Simulation summary

Compound; Symmetry; Functional; Result
Ba3V2O8; R-3m; DFT-r2SCAN; "average Ba Bader charge 1.64 e; average V Bader charge 2.22 e; average O Bader charge -1.17 e"
Pd8Cu2S; Immm; DFT-r2SCAN; "average Pd Bader charge -0.04 e; average Cu Bader charge 0.28 e; average S Bader charge -0.25 e"
V6GaAs; Pm-3; DFT-r2SCAN; "average V Bader charge 0.44 e; average Ga Bader charge -1.14 e; average As Bader charge -1.50 e"
Ba2SrUO6; P21/c; DFT-r2SCAN; "average Ba Bader charge 1.58 e; average Sr Bader charge 1.60 e; average U Bader charge 2.93 e; average O Bader charge -1.28 e"
PaHf2Se6; C2/m; r2SCAN+rVV10; "average Pa Bader charge 2.04 e; average Hf Bader charge 2.07 e; average Se Bader charge -1.03 e"
SrFeGe; P4/nmm; r2SCAN+rVV10; "average Sr Bader charge 1.28 e; average Fe Bader charge 0.16 e; average Ge Bader charge -1.44 e"
Sc5Zn2Sn; I4/mcm; DFT-r2SCAN; "average Sc Bader charge 1.33 e; average Zn Bader charge -1.97 e; average Sn Bader charge -2.42 e"
NbRuPdPt; Pmmm; DFT-r2SCAN; "average Nb Bader charge 1.52 e; average Ru Bader charge -0.25 e; average Pd Bader charge -0.40 e; average Pt Bader charge -0.87 e"